Computed values

RPBE//r2SCAN+rVV10 predicts that the etch step (*N)2(*NH)SiCl + HCl(g) → (*N)(*NH)SiCl2 + *NH (HCl breaking the Si-N back bond (to *N)) on β-Si3N4(0001) with 6.0 Cl and 6.0 NH per nm² (1.50 nm² cell) (remark: r2SCAN+rVV10 missed its lab check on barriers; a higher saddle may lie on the way; the product is barely a minimum; the saddle covers only a later part of the step; the saddle covers only part of the step; the saddle may be that of another motion) has a ΔE‡_rev of 0.01 eV.
r2SCAN gives a regular Ge-Ge bond near the Ge(001)/GeO2 interface (nitrided GeO2) (1.1 Å into the Ge from interface 2, total charge 0, reaction: among the atoms of Ge-Ge + NH3, a step that breaks Ge-N, Ge-Ge and N-H and forms Ge-H, Ge-H, Ge-O and Ge-N) (remark: one path at one site in one model; a more direct path may be much lower; an end point may not be fully relaxed; more than one step, with one saddle converged; not checked against measurements) an activation energy for the reverse reaction, Ea,r of 0.94 eV.
r2SCAN+rVV10 predicts that the etch step *NH2 + *NH → *N + NH3(g) (NH3 forming from NH2 and a neighbouring NH; once the site has reacted with 3 HCl) on bare β-Mo2N(001) (1.44 nm² cell) (remark: not checked against measurements; its electronic state is in doubt; r2SCAN+rVV10's magnetism here may be an artefact; the initial surface may have a lower form; the surface is metastable, as it has a lower form) has a reverse reaction barrier with the products still adsorbed of 1.69 eV.
HISS predicts that oxygen vacancy near the Al2O3/GaN(0001) interface (2.9 Å into the amorphous Al2O3 from interface 2, the N face, (000-1), of GaN against Al2O3, total charge +1, reaction: H in the O vacancy → the vacancy + H on a nearby anion) (remark: one path at one site in one model; the products have a lower arrangement; not checked against measurements) has an activation energy for the reverse reaction, Ea,r of 0.62 eV and an energy change of the reaction (products minus reactants) of 2.02 eV.
r2SCAN+rVV10 predicts that the etch step *ZrF3 + HF(g) → *ZrF3-F + H (on 1 F) (HF splitting its H-F bond; once the site has reacted with 3 HF) on bare monoclinic ZrO2(001) (1.07 nm² cell) (remark: not checked against measurements; other bonds change too; the product isn't quite the equation's; the surface is metastable, as it has a lower form) has a ΔE‡_rev of 0.42 eV.
rev-vdW-DF2//r2SCAN+rVV10 predicts that the etch step *GaBr + HBr(g) → *GaBr-Br + H (on 1 As), where Br is shared with Ga (HBr splitting its H-Br bond; once the site has reacted with 1 HBr) on bare (110) surface of GaAs (1.35 nm² supercell) (remark: not checked against measurements; a barrierless path may exist; a higher saddle may lie on the way; the molecule first splits at other atoms; the saddle covers only a later part of the step; the saddle covers only part of the step) has a ΔE‡_rev of 0.09 eV.
HSE06-D3(BJ)//r2SCAN+rVV10 gives the etch step (*Ge)GeBr3 + HBr(g) → *GeH + GeBr4(g) (HBr breaking the last Ge-Ge back bond; once the site has reacted with 2 HBr) on Ge(100)-2×1 with the dangling bond of every dimer atom saturated by one Br (1.28 nm² supercell) (remark: r2SCAN+rVV10 missed its lab check on barriers; a barrierless path may exist; a higher saddle may lie on the way; includes the strain of a crowded layer; may include the relief of strain in an etched pit; the saddle covers only a later part of the step; the saddle covers only part of the step) an E(TS) − E(adsorbed products) of 1.95 eV.
HSE06-D3(BJ)//r2SCAN+rVV10 gives the etch step (*Si)GeCl3 + *Si-Cl → *Si-*Si + GeCl4(g), where the two that stay were already bonded before the step (GeCl4 leaving, with a neighbour's Cl; once the site has reacted with 2 HCl) on (100)-oriented Si0.5Ge0.5 with a 2×1 surface whose dimer atoms each carry one Cl (four-coordinate Ge site, Ge-Cl = 2.15/2.16/2.16 Å and Ge-Si = 2.45 Å in the initial state, 2.45 Å bond dissociates, 1.22 nm² periodic cell) (remark: r2SCAN+rVV10 missed its lab check on barriers; a higher saddle may lie on the way; includes the strain of a crowded layer; its electronic state is in doubt; may include the relief of strain in an etched pit; one random arrangement of the alloy; the saddle covers only part of the step) an E(TS) − E(adsorbed products) of 0.36 eV.
HISS gives V_O near the a-Al2O3/a-SiO2 interface (5.2 Å into the amorphous Al2O3 from interface 1, total charge 0, reaction: among the atoms of the O vacancy + H2, a step that breaks Al-O, Al-H, Al-H, Al-O, Al-H and Al-O and forms Al-O, Al-O, Al-O and Al-H) (remark: one path at one site in one model; a more direct path may be much lower; the products have a lower arrangement; the end differs between HSE06 and r2SCAN; not checked against measurements) an activation energy for the reverse reaction, Ea,r of 0.39 eV.
rev-vdW-DF2//r2SCAN+rVV10 gives the reaction PH3(g) → PH2* + H* (dissociative adsorption; PH2 goes to the Al rest atom and H to the Al adatom) at an adatom and the nearest rest atom (bare Al and bare Al) on clean (0001) face of AlN in the (2×2) aluminum-adatom phase (1.00 nm² surface cell) (remark: r2SCAN+rVV10 missed its lab check on barriers; a lower path may exist; one fragment hasn't reached its own site; other bonds change too) a ΔE‡_rev of 1.32 eV.
RPBE gives an O vacancy near the interface of orthorhombic Hf0.5Zr0.5O2(100) on amorphous Al2O3 (0.8 Å into the orthorhombic Hf0.5Zr0.5O2 from interface 1, total charge 0, reaction: the O vacancy + H2 → 2 H on its cations) (remark: one path at one site in one model; the bonds that change differ from those named; a carrier stays in the bands, so the reacting atoms have another charge; not checked against measurements) an activation energy for the reverse reaction, Ea,r of 0.60 eV.
r2SCAN predicts that a near-interface Si dangling bond with three O neighbours in SiO2 on the polar 4H-SiC surfaces (4.6 Å into the amorphous SiO2 from interface 1, the Si face, (0001), of 4H-SiC against SiO2, total charge 0, reaction: Si-H + H2S → Si-SH + H2) (remark: one path at one site in one model; an end point may not be fully relaxed; the path dips below its end; the products have a lower arrangement; not checked against measurements) has an activation energy for the reverse reaction, Ea,r of 2.23 eV and an energy change of the reaction (products minus reactants) of -0.25 eV.
HSE06-D3(BJ)//r2SCAN+rVV10 gives the reaction SiH2Cl2(g) → SiHCl2* + H* (dissociative adsorption; SiHCl2 goes to the B atom and H to the Ge atom) at the two atoms of one dimer (bare Ge and bare B) on clean Ge(001)-2x1 (surface cell area 2.56 nm²) (remark: r2SCAN+rVV10 missed its lab check on barriers; a higher saddle may lie on the way; one fragment hasn't reached its own site; other bonds change too; the saddle covers only a later part of the step; the saddle covers only part of the step) a backward reaction barrier of 1.00 eV.
RPBE//r2SCAN+rVV10 gives the reaction O-H* + ZrCp(NMe2)3 → O-Zr(NMe2)3* + CpH (first ligand exchange) on (101)-oriented alpha-cristobalite SiO2 with a silanol number of 4.9 OH/nm2 (all single silanols) (1.63 nm² surface cell) (remark: r2SCAN+rVV10 missed its lab check on barriers; a barrierless path may exist; a higher saddle may lie on the way; other bonds change too) an E(TS) − E(adsorbed products) of 1.54 eV.
r2SCAN+rVV10 predicts that the etch step ClF(g) → Cl (on the site's own Si) + F (on a further Si and a further Si), with the surface's Si-Si parted (the first reaction of ClF near the Si-Si dimer bond of (*Si)2(*SiF)SiF) on Si(100)-2×1 with the dangling bond of every dimer atom saturated by one F (1.18 nm² supercell) (remark: this method missed its lab check on barriers; another bond may react more easily) has a ΔE‡_rev of 3.98 eV.
RPBE gives a Si dangling bond (backed by three Si, a centre of the Pb family) near the interface of SiO2 on Si0.75Ge0.25(110) strained to Si (0.7 Å into the Si0.75Ge0.25 from interface 2, total charge 0, reaction: Si-H + H2O → Si-OH + H2) (remark: one path at one site in one model; the bonds that change differ from those named; the products have a lower arrangement; not checked against measurements) an activation energy for the reverse reaction, Ea,r of 0.90 eV.
r2SCAN predicts that an unsaturated bond on a Si atom bonded to three other Si atoms, close to the interface of Al2O3 on Si(001) (0.5 Å into the Si from interface 2, the lower (001) face of Si against Al2O3, total charge 0, reaction: among the atoms of Si-Cl + H2O, a step that breaks Si-Cl, Al-O and O-H and forms Si-O, Al-Cl and O-H) (remark: one path at one site in one model; a more direct path may be much lower; the products have a lower arrangement; not checked against measurements) has an activation energy for the reverse reaction, Ea,r of 1.03 eV.
r2SCAN predicts that a Si dangling bond (backed by three Si, a centre of the Pb family) near the interface of SiO2 on Si(001) (model 3) (0.9 Å into the Si from interface 1, total charge 0, reaction: Si-H + H2O → Si-OH + H2) (remark: one path at one site in one model; not checked against measurements) has an activation energy for the reverse reaction, Ea,r of 1.79 eV.
RPBE//r2SCAN+rVV10 predicts that the ligand transfer F* + BFCl2 → Cl* + BF2Cl, which hands Cl to a top Li atom (originally bonded to 5 F) on LiF(100) (surface unit cell of 1.18 nm²) (remark: r2SCAN+rVV10 missed its lab check on barriers; a higher saddle may lie on the way; a lower path may exist; the saddle covers only a later part of the step; the saddle covers only part of the step) has a reverse reaction barrier with the products still adsorbed of 0.25 eV.
r2SCAN gives a regular Si-Si bond near the interface of SiO2 on relaxed Si0.5Ge0.5(001) (0.7 Å into the Si0.5Ge0.5 from interface 2, total charge +1, reaction: Si-H-Si → Si-Si + H on a nearby anion) (remark: one path at one site in one model; the products have a lower arrangement; not checked against measurements) an activation energy for the reverse reaction, Ea,r of 1.31 eV and an energy change of the reaction (products minus reactants) of 0.56 eV.
HSE06-D3(BJ)//r2SCAN+rVV10 predicts that the ligand transfer Cl* + HCOOH → HCOO* + HCl, which hands HCOO to a top Hf atom (originally bonded to 4 O and 3 Cl) on chlorinated (-111)-oriented slab of monoclinic HfO2 with 9.2 × 10¹⁴ chlorine atoms per cm² (surface unit cell of 1.31 nm²) (remark: r2SCAN+rVV10 missed its lab check on barriers; a far lower form of the product probably exists; a lower path may exist; includes the strain of a crowded layer) has a reverse reaction barrier with the products still adsorbed of 0.26 eV.
HSE06-D3(BJ)//r2SCAN+rVV10 predicts that the etch step (*N)(*O)2Si(NH2) + HF(g) + NH3(g) → (*N)(*O)2SiF + NH3(g) + NH3(g) (HF replacing NH2, with NH3 as the proton's relay) on amorphous Si2N2O terminated with 1.7 NH2, 3.4 OH and 3.4 NH groups per nm² (site: Si, initial bonds: O 1.63 Å, O 1.64 Å, N 1.71 Å, N 1.72 Å, bond broken: 1.71 Å, cell area: 1.18 nm²) (remark: r2SCAN+rVV10 missed its lab check on barriers; a higher saddle may lie on the way; its edge-sharing tetrahedra may be unusually reactive; one patch of a glass that a learned potential made; one site of one small amorphous model; the saddle covers only a later part of the step; the saddle covers only part of the step; the saddle may be that of another motion; the surface is metastable, as it has a lower form) has an E(TS) − E(adsorbed products) of 1.01 eV.
HISS predicts that oxygen vacancy near the Si4O5N2/Si(001) interface (0.8 Å into the amorphous Si4O5N2 from interface 1, total charge 0, reaction: among the atoms of Si-Si + HF, a step that breaks F-H and forms Si-F and Si-H) (remark: one path at one site in one model; a more direct path may be much lower; an end point may not be fully relaxed; may include a change elsewhere in the stack; more than one step, with one saddle converged; the products have a lower arrangement; not checked against measurements) has an activation energy for the reverse reaction, Ea,r of 3.43 eV.
RPBE//r2SCAN+rVV10 gives the etch step *GaCl2 + HCl(g) → *GaCl2-Cl + H (on 1 N), where Cl is shared with Ga and Ga (HCl splitting its H-Cl bond) on GaN (0001) slab carrying 0.75 Cl per top Ga (surface unit cell of 1.05 nm²) (remark: not checked against measurements; a higher saddle may lie on the way; a lower path may exist; the polar slab has an unscreened field; the saddle covers only a later part of the step; the saddle covers only part of the step) a backward reaction barrier of 1.00 eV.